r2SCAN meta-GGA gives barium gold zinc nitride (Ba6AuZn2N) in P21/c, #14 a distance between the nearest barium and nitrogen atoms of 2.74 Å, a distance between the nearest barium and gold atoms of 3.26 Å and a distance between the nearest barium and zinc atoms of 3.45 Å.

r2SCAN+rVV10 gives Cs2AgCl2F2 in Cmce, #64 a distance between the nearest silver and fluorine atoms of 2.11 Å, a distance between the nearest silver and chlorine atoms of 2.46 Å and a distance between the nearest cesium and fluorine atoms of 3.10 Å.

r2SCAN+rVV10 gives rubidium samarium zirconium selenide (Rb2Sm2ZrSe6) in C2/m, #12 a distance between the nearest zirconium and selenium atoms of 2.72 Å, a distance between the nearest samarium and selenium atoms of 2.90 Å and a distance between the nearest rubidium and selenium atoms of 3.39 Å.

r2SCAN+U predicts that trirutile LiV2F6 has a distance between the nearest vanadium and fluorine atoms of 1.99 Å and a distance between the nearest lithium and fluorine atoms of 2.01 Å.

r2SCAN+rVV10 gives thallium copper tin bromide (TlCu2SnBr8) in P-1, #2 a distance between the nearest copper and bromine atoms of 2.37 Å, a distance between the nearest tin and bromine atoms of 2.57 Å and a distance between the nearest thallium and bromine atoms of 3.33 Å.

r2SCAN meta-GGA gives barium rhodium tantalum oxide (BaRhTaO6) in P312, #149 a distance between the nearest rhodium and oxygen atoms of 1.96 Å, a distance between the nearest tantalum and oxygen atoms of 1.99 Å and a distance between the nearest barium and oxygen atoms of 2.70 Å.

r2SCAN meta-GGA predicts that Na2SeO4 in Cmcm, #63 has a distance between the nearest selenium and oxygen atoms of 1.64 Å and a distance between the nearest sodium and oxygen atoms of 2.29 Å.

r2SCAN+rVV10 gives C12H6N2S4 in P21/c, #14 a distance between the nearest carbon and hydrogen atoms of 1.08 Å, a distance between the nearest carbon and nitrogen atoms of 1.32 Å, a distance between nearest carbon atoms of 1.37 Å and a distance between the nearest carbon and sulfur atoms of 1.71 Å.

r2SCAN meta-GGA gives titanium tantalum boride (TiTaB4) in Immm, #71 a distance between nearest boron atoms of 1.77 Å, a distance between the nearest tantalum and boron atoms of 2.39 Å and a distance between the nearest titanium and boron atoms of 2.39 Å.

r2SCAN meta-GGA gives Ba3InGaSi2 in Imm2 a distance between the nearest gallium and silicon atoms of 2.56 Å, a distance between the nearest indium and gallium atoms of 2.65 Å, a distance between the nearest indium and silicon atoms of 2.67 Å, a distance between the nearest barium and gallium atoms of 3.46 Å and a distance between the nearest barium and silicon atoms of 3.50 Å.

r2SCAN meta-GGA gives TlSr2RuO6 in C2/m a distance between the nearest ruthenium and oxygen atoms of 1.95 Å, a distance between the nearest thallium and oxygen atoms of 2.23 Å and a distance between the nearest strontium and oxygen atoms of 2.48 Å.

r2SCAN meta-GGA predicts that Sn7Cl2F12 in P-6, #174 has a distance between the nearest tin and fluorine atoms of 2.06 Å and a distance between the nearest tin and chlorine atoms of 3.16 Å.

r2SCAN meta-GGA predicts that scandium indium bismuth oxide (Sc4InBiO) in Cmcm, #63 has a distance between the nearest scandium and oxygen atoms of 2.17 Å, a distance between the nearest scandium and indium atoms of 2.99 Å and a distance between the nearest scandium and bismuth atoms of 3.02 Å.

r2SCAN meta-GGA predicts that intermetallic Mg8Rh2Ag in Cmmm, #65 has a distance between the nearest magnesium and rhodium atoms of 2.61 Å, a distance between nearest magnesium atoms of 2.74 Å and a distance between the nearest magnesium and silver atoms of 2.83 Å.

r2SCAN meta-GGA predicts that Mn6BP in C2, #5 has a distance between the nearest manganese and boron atoms of 2.19 Å and a distance between the nearest manganese and phosphorus atoms of 2.26 Å.

r2SCAN+rVV10 predicts that PdGeTe3 in C2/m, #12 has a distance between the nearest germanium and tellurium atoms of 2.59 Å and a distance between the nearest palladium and tellurium atoms of 2.62 Å.

r2SCAN+rVV10 gives thallium yttrium magnesium chloride (TlYMgCl6) in P-31c, #163 a distance between the nearest magnesium and chlorine atoms of 2.51 Å, a distance between the nearest yttrium and chlorine atoms of 2.64 Å and a distance between the nearest thallium and chlorine atoms of 3.16 Å.

r2SCAN meta-GGA predicts that intermetallic TbAuAl in Pnma, #62 has a distance between the nearest gold and aluminum atoms of 2.61 Å and a distance between the nearest terbium and gold atoms of 3.03 Å.

r2SCAN meta-GGA gives CaCoRu2B2 in Cmmm a distance between the nearest cobalt and boron atoms of 2.16 Å, a distance between the nearest ruthenium and boron atoms of 2.16 Å and a distance between the nearest calcium and boron atoms of 2.88 Å.

r2SCAN meta-GGA predicts that intermetallic La2Cd3Sn3 in Pmmm, #47 has a distance between nearest cadmium atoms of 3.25 Å, a distance between the nearest lanthanum and tin atoms of 3.27 Å and a distance between the nearest cadmium and tin atoms of 3.31 Å.

r2SCAN meta-GGA predicts that calcium cobalt arsenide (Ca2Co3As4) in P-4m2, #115 has a distance between the nearest cobalt and arsenic atoms of 2.26 Å and a distance between the nearest calcium and cobalt atoms of 3.10 Å.

r2SCAN+rVV10 gives K2TeSe4 in C2/m, #12 a distance between nearest selenium atoms of 2.39 Å, a distance between the nearest tellurium and selenium atoms of 2.83 Å and a distance between the nearest potassium and selenium atoms of 3.34 Å.

r2SCAN+rVV10 predicts that rubidium aluminum telluride (RbAlTe2) in I4/mcm, #140 has a distance between the nearest aluminum and tellurium atoms of 2.65 Å and a distance between nearest rubidium atoms of 3.49 Å.

r2SCAN+rVV10 gives sodium silver protactinium chloride (Na2AgPaCl8) in P2/m, #10 a distance between the nearest silver and chlorine atoms of 2.42 Å, a distance between the nearest protactinium and chlorine atoms of 2.55 Å and a distance between the nearest sodium and chlorine atoms of 2.65 Å.